Simulation summary

Formula & Case & Theory & Remark & Result \\
\hline
the reaction OH* → H* + O* on Si-terminated tetragonal WSi2(112) precovered with 14.5 O per nm² & 1.24 nm² cell & r2SCAN+rVV10//rev-vdW-DF2 & the same calculation in rev-vdW-DF2 missed its lab check on clean surfaces' barriers; the surface itself rearranges; the layer rearranges into a higher form than its reference, and a lower one may exist; the layer has a lower arrangement that the search missed; the layer rearranges into a lower form than its reference; may include a further rebuilding of the surface & transition-state energy relative to the adsorbed reactant 2.04 eV \\
Al(C2H5)3* dissociation into Al(C2H5)2* and C2H5* on the Al/Ru-terminated RuAl(110) surface & - & r2SCAN+rVV10//rev-vdW-DF2 & the same calculation in rev-vdW-DF2 missed its lab check; the slab's lower magnetic state isn't used & transition-state energy relative to the adsorbed reactant 0.34 eV; ETS − E(gas-phase reactant) -2.43 eV \\
reaction TiCpCl3* → TiCl3* + (Cp)* on Al-terminated γ-TiAl(110) precovered with 5.8 C2H5 per nm² & 1.37 nm² cell & r2SCAN+rVV10//rev-vdW-DF2 & the same calculation in rev-vdW-DF2 missed its lab check on clean surfaces' barriers; the surface itself rearranges; the energy of spin polarization is rev-vdW-DF2's; the layer rearranges into a higher form than its reference, and a lower one may exist; may include a further rebuilding of the surface; only an estimate, as no saddle converged; the slab's lower magnetic state isn't used & transition-state energy relative to the adsorbed reactant 4.05 eV; ETS − E(gas-phase reactant) 3.44 eV \\
HCHO* → CH2* + O* step on Al-terminated D0₂₃-ZrAl3(110) & - & RPBE//rev-vdW-DF2 & - & transition-state energy relative to the adsorbed reactant 0.87 eV; ETS − E(gas-phase reactant) -0.47 eV \\
reaction SiH4* → SiH3* + H* on Si-terminated MnP-type RhSi(011) (axes b < a < c) precovered with 4.4 CH2CHCH2 per nm² & 1.58 nm² cell & r2SCAN+rVV10//rev-vdW-DF2 & the same calculation in rev-vdW-DF2 missed its lab check on clean surfaces' barriers; the saddle has no imaginary mode on a rigid slab; the saddle is mainly another motion than the bond's breaking & transition-state energy relative to the adsorbed reactant 0.72 eV; reverse barrier referenced to the products adsorbed separately 1.94 eV; ETS − E(gas-phase reactant) 0.48 eV \\
the reaction Al(CH3)* → Al* + CH3* on Al/Cu-terminated θ-CuAl2(101) & - & RPBE//rev-vdW-DF2 & - & transition-state energy relative to the adsorbed reactant 0.94 eV \\
decomposition of surface-bound HCOOH to surface-bound COOH and H on Mo(321) with 9.0 coadsorbed CO per nm² & 1.11 nm² cell & rev-vdW-DF2 & this method missed its lab check on clean surfaces' barriers; the surface itself rearranges; the layer has a lower arrangement that the search missed; the layer rearranges into a higher form than its reference, and a lower one may exist; the search may have missed a lower arrangement of the layer & transition-state energy relative to the adsorbed reactant 0.59 eV \\
reaction Cu(hfac)(vtms)* → Cu(vtms)* + hfac* on Al/Cu-terminated η2-CuAl(001) (axes b < c < a) & hfac: hexafluoroacetylacetonate, vtms: vinyltrimethylsilane, SiC5H12 & r2SCAN+rVV10//rev-vdW-DF2 & the same calculation in rev-vdW-DF2 missed its lab check; it probably has a faster way to split & transition-state energy relative to the adsorbed reactant 0.47 eV; ETS − E(gas-phase reactant) -3.51 eV \\
reaction Rh(EtCp)(cod)* → Rh(cod)* + (EtCp)* on Rh(111) precovered with 5.7 NH per nm² & 1.57 nm² cell, cod: 1,5-cyclooctadiene & r2SCAN+rVV10//rev-vdW-DF2 & the same calculation in rev-vdW-DF2 missed its lab check on clean surfaces' barriers; the saddle is mainly another motion than the bond's breaking; the slab's lower magnetic state isn't used & transition-state energy relative to the adsorbed reactant 1.09 eV \\
reaction Ir(hfac)(CO)2* → Ir(CO)2* + hfac* on Ir(211) precovered with 7.7 CO per nm² & 1.82 nm² cell, hfac: hexafluoroacetylacetonate & RPBE//rev-vdW-DF2 & it may split as it lands; only an estimate, as no saddle converged; the reactant is unbound in this method, so this means little & transition-state energy relative to the adsorbed reactant 0.56 eV \\
reaction Al(CH3CH(CH2)CH3)3* → Al(CH3CH(CH2)CH3)2* + CH3CH(CH2)CH3* on Al-terminated Ni2Al3(10-11) & - & optB88-vdW//rev-vdW-DF2 & the same calculation in rev-vdW-DF2 missed its lab check & transition-state energy relative to the adsorbed reactant 0.03 eV; ETS − E(gas-phase reactant) -1.54 eV \\
the reaction (CH3)2NNH2* → N(CH3)2* + NH2* on Ru(0001) precovered with 2.9 tmm per nm² & 1.02 nm² cell, tmm: trimethylenemethane & optB88-vdW//rev-vdW-DF2 & the same calculation in rev-vdW-DF2 missed its lab check on clean surfaces' barriers & transition-state energy relative to the adsorbed reactant 0.52 eV; ΔEa,app (covered − clean), with gas-phase reference states 1.45 eV \\
elementary step Si2H6* → SiH3SiH2* + H* on RuSi(110) (CsCl structure, Ru/Si termination) precovered with 7.2 Cl nm⁻² & 0.97 nm² cell & RPBE//rev-vdW-DF2 & the surface itself rearranges; the layer rearranges into a higher form than its reference, and a lower one may exist & transition-state energy relative to the adsorbed reactant 1.06 eV; ΔEa,app (covered − clean), with gas-phase reference states 1.91 eV \\
the reaction Sc(cyclo[C(CH2)CHCHCHCH])(MeCp)2* → Sc(MeCp)2* + cyclo[C(CH2)CHCHCHCH]* on Al/Sc-terminated Al3Sc(111) & - & rev-vdW-DF2 & this method missed its lab check; a bond is so stretched that an adsorbate may be little more than its pieces; an adsorbate's ring lies on the surface, and has nearly left its metal; the surface itself rearranges & transition-state energy relative to the adsorbed reactant 0.35 eV \\
the reaction SiI2OCH3* → SiIOCH3* + I* on Si-terminated HfSi(210) (axes b < c < a) & - & r2SCAN+rVV10//rev-vdW-DF2 & the same calculation in rev-vdW-DF2 missed its lab check & transition-state energy relative to the adsorbed reactant 0.13 eV \\
reaction Ti(CH3)Cl3* → TiCl3* + CH3* on Si-terminated C54-TiSi2(111) precovered with 5.9 I per nm² & 1.36 nm² cell & rev-vdW-DF2 & this method missed its lab check on clean surfaces' barriers; an adsorbed state may be short-lived; the layer has a lower arrangement that the search missed; only an estimate, as no saddle converged & transition-state energy relative to the adsorbed reactant 0.49 eV \\
surface reaction cyclo[C(CH2CH3)(SiI)CHCHCHCH]* -> cyclo[C(CH2CH3)(Si)CHCHCHCH]* + I* on mixed Ni–Si-terminated NiSi(010) (cell setting with b < a < c) & - & rev-vdW-DF2 & this method missed its lab check; the saddle has no imaginary mode on a rigid slab & transition-state energy relative to the adsorbed reactant 0.00 eV \\
the reaction Si2Cl6* → 2 SiCl3* on Co/Si-terminated CoSi(100) precovered with 6.8 Cl per nm² & 1.17 nm² cell & RPBE//rev-vdW-DF2 & the layer rearranges into a higher form than its reference, and a lower one may exist; only an estimate, as no saddle converged; the reactant is unbound in this method, so this means little & transition-state energy relative to the adsorbed reactant 5.80 eV \\
reaction Ta((CH3)3CN)(N(CH3)2)3(NH3)* → Ta((CH3)3CN)(N(CH3)2)2(NH3)* + N(CH3)2* on N-terminated ε-TaN(10-11) & - & optB88-vdW//rev-vdW-DF2 & the same calculation in rev-vdW-DF2 missed its lab check; a pose with a barely broken bond is lower & transition-state energy relative to the adsorbed reactant 0.00 eV \\
the reaction Hf(NH3)F3* → Hf(NH3)F2* + F* on Hf/N-terminated HfN(100) & - & optB88-vdW//rev-vdW-DF2 & the same calculation in rev-vdW-DF2 missed its lab check & transition-state energy relative to the adsorbed reactant 0.67 eV \\
dissociation of adsorbed CH2CHCCH into adsorbed CH2CHCC and H on the Si/Ti-terminated Ti5Si3(0001) surface & - & r2SCAN+rVV10//rev-vdW-DF2 & the same calculation in rev-vdW-DF2 missed its lab check; run without spin, with rev-vdW-DF2's change with spin added; the program warned about an electronic state & transition-state energy relative to the adsorbed reactant 1.47 eV; ETS − E(gas-phase reactant) -3.48 eV \\
reaction HCl* → Cl* + H* on Si-terminated IrSi(011) (axes b < a < c) precovered with 8.9 Cl per nm² & 1.57 nm² cell & optB88-vdW//rev-vdW-DF2 & the same calculation in rev-vdW-DF2 missed its lab check on clean surfaces' barriers & transition-state energy relative to the adsorbed reactant 0.32 eV; reverse barrier referenced to the products adsorbed separately 0.93 eV; ΔEa,app (covered − clean), with gas-phase reference states 0.34 eV \\
dissociation of adsorbed TaBr5 into adsorbed TaBr4 and Br on the H-covered, Si-terminated TaSi2(10-12) surface (13.8 H nm⁻²) & 1.53 nm² cell & RPBE//rev-vdW-DF2 & it may split as it lands; the reactant is unbound in this method, so this means little & transition-state energy relative to the adsorbed reactant 0.65 eV \\
the reaction CH3N(C)CHCH(O)N(CH3)CH3* → CH3N(C)CHCH(O)N(CH2)CH3* + H* on Co(0001) & - & rev-vdW-DF2 & this method missed its lab check & transition-state energy relative to the adsorbed reactant 0.97 eV \\